| formula | symmetry | theory | result |
|---|---|---|---|
| Mo₂Fe₃Si | R3̄m | OFR2 | V/N 12.2 Å³ per atom |
| Pd₆Cd₂H | Fm3̄m | DFT-r2SCAN | bulk modulus K 154 GPa |